Computed values

Zn3Cd3Sb4 (P-42m), at 6 GPa by LDA => density of states within about 0.2 eV of the Fermi energy 0.237 states/eV per atom
eta2-AlCu by rev-vdW-DF2 => density of states within about 0.2 eV of the Fermi energy 0.196 states/eV per atom
Mo3Ir (Pmm2) by AM05 => density of states within about 0.2 eV of the Fermi energy 1.032 states/eV per atom, Fermi velocity averaged over the Fermi surface 3.619 10⁵ m/s
Ga3N2Sb (P3m1) by RPBE (remark: doubtful) => density of states within about 0.2 eV of the Fermi energy 0.219 states/eV per atom
NbWS2Se2 (P-6m2), +1.5% uniaxial strain along [11-20] by optB88-vdW => density of states within about 0.2 eV of the Fermi energy 0.462 states/eV per atom
FePtCdPb (P4mm) by PBEsol => density of states within about 0.2 eV of the Fermi energy 1.020 states/eV per atom, Fermi velocity averaged over the Fermi surface 2.618 10⁵ m/s, degree of spin polarisation around E_F -69.00 %, highest spin magnetic moment among all atomic sites 2.676 μ_B
RuCo5 (P2/m) by r2SCAN => density of states within about 0.2 eV of the Fermi energy 0.729 states/eV per atom, degree of spin polarisation around E_F -40.98 %, highest spin magnetic moment among all atomic sites 1.966 μ_B
NiAgCu2 (R3m), +2% uniaxial strain along [0001], other dimensions held by PBE => density of states within about 0.2 eV of the Fermi energy 0.587 states/eV per atom, Fermi velocity averaged over the Fermi surface 5.084 10⁵ m/s, strain energy 3.258 meV/atom, uniaxial stress (tension positive) 4.013 GPa
HfSi4CGe4 (R3m), at 7.5 GPa by PBEsol => density of states within about 0.2 eV of the Fermi energy 0.390 states/eV per atom
Zr3MoC4 (C2/m), +1.5% uniaxial strain along [001] by PBEsol => density of states within about 0.2 eV of the Fermi energy 0.354 states/eV per atom, strain energy 3.418 meV/atom, uniaxial stress (tension positive) 6.209 GPa
PtTe2 (platinum ditelluride) (P-3m1) by LDA (VWN) => density of states within about 0.2 eV of the Fermi energy 0.422 states/eV per atom, Fermi velocity averaged over the Fermi surface 5.934 10⁵ m/s
Ir2Cu (Fm-3m) by LDA => density of states within about 0.2 eV of the Fermi energy 1.446 states/eV per atom, Fermi velocity averaged over the Fermi surface 3.614 10⁵ m/s